Crystal	Symmetry	Method	Remark	Result
LaYO3	Ibca	r²SCAN	the crystal is unstable	energy given off on taking up solid Al 0.54 eV per Al atom
B2 CaCd	Pm-3m, cubic	r²SCAN	-	energy given off on taking up solid Al 0.35 eV per Al atom; mass that the first step takes up as Al 17.7 %